First-principles data

We ran a collision-limit estimate on PBE0-D3(BJ) on the gas-phase reaction SiCl → Si + Cl (remark: not checked against measurements) and found that its log10 of the upper limit to the high-pressure-limit rate constant (s⁻¹) at 200 °C is -32.4, its log10 of the upper limit to the high-pressure-limit rate constant (s⁻¹) at 300 °C is -24.1 and its log10 of the upper limit to the high-pressure-limit rate constant (s⁻¹) at 400 °C is -18.3.

When MoCl4(ads) → MoCl3(ads) + Cl(ads) on Mo(110) at a B precoverage of 23.2 nm⁻² (lateral cell area: 1.12 nm²) is calculated with RPBE//rev-vdW-DF2 (remark: an adsorbed state may be short-lived; the barrier may be too low, as DFT didn't follow the whole path), the energy barrier for the surface reaction from the adsorbed initial state is 0.74 eV.

We ran DLPNO-CCSD(T)/CBS//B3LYP-D4 plus ωB97M-V/SMD solvation on the aqueous cleavage of the Si-N bond of Si(NH2)3-NH2 (a cluster model of silicon nitride) by water (helped by H3PO4) (3 further explicit waters, etchant at 1 mol/L, an alternative to the lowest path found, associative path) (remark: this method missed its lab check; ωB97M-V's Si-N barriers are far below those from measured etch rates) and found that its Gibbs energy of activation at 25 °C taken as the largest increase from the reactants or any preceding minimum is 44.3 kJ mol⁻¹.

When a surface O atom (bonded to 3 Hf; 2.0 Å below the surface's top heavy atom; one of 3 alike) of hydroxylated monoclinic HfO2(-111), with 2.3 terminal OH and 2.3 bridging OH per nm² is calculated with r2SCAN+rVV10, the length of the shortest oxygen–hafnium bond is 2.05 Å and the max. O-Hf bond distance is 2.13 Å.

We ran HSE06+rVV10 on r2SCAN+rVV10 geometries on one Au atom on free-standing monolayer 1H-MoS2 with two neighbouring S vacancies in the upper face (where it lands from above, in a periodic sheet of 79 atoms) and found that its absolute HOMO level on the vacuum scale, atom side is -5.52 eV and its LUMO energy relative to the vacuum level on the atom's side is -4.66 eV.

When an N atom (in C8H21HfN2O; bonded to 2 C and Hf; one of 2 alike) of the adsorbed product of the step O-Hf(NEt2)3* + H2O → O-Hf(NEt2)2(OH)* + HNEt2 (earlier: Hf(NEt2)4 binds at O-H and loses NEt2 as HNEt2) on (101) surface of α-cristobalite SiO2 with a single-silanol density of 4.9 nm⁻² (coverage = 0.61/nm2) is calculated with r2SCAN ΔSCF on r2SCAN+rVV10 geometries (remark: not checked against measurements; the product may have lower forms), the core-level N 1s binding-energy shift (relative to N bonded to 2 C and Hf in gaseous Hf(NEt2)4) is 0.11 eV, the initial-state part of the N 1s shift (relative to N bonded to 2 C and Hf in gaseous Hf(NEt2)4) is 0.50 eV and the final-state (screening) part of the N 1s shift (relative to N bonded to 2 C and Hf in gaseous Hf(NEt2)4) is -0.39 eV.

We ran HSE06 on a vacancy of O next to a vacancy of O in HfSiO4 (space group I41/amd) (charge -3, spin 1/2, about C1 symmetry, nucleus: O with 1 Si at 1.63 Å and 2 Hf at 2.11 to 2.19 Å, 2.19 Å from the atom with the most spin) and found that its oxygen-17 hyperfine interaction tensor eigenvalue closest to zero is -1.99 MHz, its intermediate-magnitude principal value of the ¹⁷O hyperfine tensor is -3.43 MHz, its ¹⁷O principal hyperfine coupling constant (largest in magnitude) is -8.59 MHz and its core contribution to the ¹⁷O Fermi contact term is 0.05 MHz.

When the elementary step CHCHCHC* → CHCHC* + CH* on Al3Sc(111) with mixed Al/Sc termination is calculated with rev-vdW-DF2 (remark: this method missed its lab check; a much lower path may exist), the energy barrier for the surface reaction from the adsorbed initial state is 1.42 eV.